r2SCAN gives Ba3CS (C2/m) (remark: the magnetic order is undecided) a magnetic moment per atom of 0.16 μB/atom.
r2SCAN predicts that Ni2C (Pbcn) has an E<sub>form</sub> of 0.17 eV/atom.
HSE06+D3 predicts that monoclinic CrRuO5 (C2/c, monoclinic) has a theoretical minimum vertical gap between the valence and conduction bands of 1.53 eV and a crystal density of 4.43 g/cm^3.
r2SCAN+U predicts that triclinic Mo<sub>3</sub>LaBa<sub>3</sub>O<sub>12</sub> (P-1) has a crystal density of 6.49 g/cm^3 and a signed distance to the hull of all other phases (positive above) of 27 meV/atom.